DFT results

(101)-oriented Ruddlesden-Popper Fe₂Sr₃O₆ surface, 7.5 Å film / r2SCAN+rVV10 (remark: not the ground state) / electron affinity 3.1 eV
InAl3P2Sb2 (space group C2) / HSE06 hybrid DFT / mean electron mass 0.36 electron masses
AlYSi (space group P31m, No. 157) / r2SCAN+rVV10 / density of states within about 0.4 eV of the Fermi level 0.374 states/eV per atom
Bi₄RhLa₂ (space group P-4m2, No. 115), neutral native lanthanum interstitial, 28-atom cell, from the pure elements / DFT (PBEsol) / defect formation energy -0.7 eV
(001)-oriented ZrLu₂O₅ surface (space group Cmcm, No. 63), 10.7 Å film / HSE06 hybrid DFT / ionization potential 5.6 eV
(100)-oriented ordered InP₀.₂As₀.₄Sb₀.₄ surface (space group I-4m2, No. 119), 6.6 Å film / HSE03 / calculated smallest direct gap 0.970 eV
Li3PSe4 (space group Pmn21) / PET-OMat-S (machine-learned potential) / energy of formation -0.8 eV per atom
(101)-oriented Ag₂BeI₄ surface (space group I-42m, No. 121), 5.6 Å film / HISS (remark: doubtful: it includes the strain energy of another functional's geometry) / surface energy 0.1 J/m²
GaIr₇ (space group Fm-3m, No. 225), neutral iridium-on-gallium antisite defect, 32-atom cell / OFR2 / density of states within about 0.4 eV of the Fermi level 0.832 states/eV per atom
ZrHfS3Te (space group Cm) / r2SCAN+D3(BJ) / energy of formation -1.6 eV per atom
(11-20)-oriented ordered Mg₀.₂₅Cd₀.₇₅Se₀.₂₅Te₀.₇₅ surface (space group P3m1, No. 156), 11.3 Å film / HSE06 hybrid DFT / ionization potential 6.0 eV
InBiO4 (space group P2/c), neutral In-on-Bi antisite, 24-atom cell / PBEsol+D3 / net spin moment of the cell 2.001 μB / largest spin moment on one atom 0.631 μB
D022 niobium trialuminide / HSE06 hybrid DFT / density of states within about 0.4 eV of the Fermi level 0.121 states/eV per atom
Ca3Pd4Bi2 (space group C2/m) / PET-OMat-S (machine-learned potential) / energy of formation -0.6 eV per atom
bismuth niobate (BiNbO₄) (space group P-1, No. 2), iron substituting for bismuth (7-fold site), 1 in 4 / HSE06 hybrid DFT / substitution energy -0.1 eV
InAlAsSb (space group Pmn21), (110) surface, 3.7 Å film / HSE06 hybrid DFT / calculated band gap 2.3 eV